First-principles data

Task: estimate the r2SCAN+rVV10 result for a surface Zn atom (bonded to 3 O, and to N of the adsorbate; 1.2 Å below the adsorbate-free surface's top heavy atom) beside intact adsorbed NH3 on hydroxyl-covered wurtzite-type ZnO(0001) bearing 5.6 bridge-bonded OH groups per square nanometer (adsorbate coverage of 0.92 per nm²) (remark: the slab has an unscreened polarization field; a bond of the surface opens).
Answer: shortest bond length Zn-O 1.97 Å, longest bond length Zn-O 2.01 Å and bond length Zn-N (to the adsorbate) 2.03 Å